GGA-PBEsol predicts that Fe2Si8As3P5 [P1] (P1 order with 47% unlike pairs) has an E_form of -0.27 eV/atom.
PET-MAD-S 1.6 (machine-learned potential) predicts that LiNaBi2S4 [P2/m] has an E_form of -0.89 eV/atom.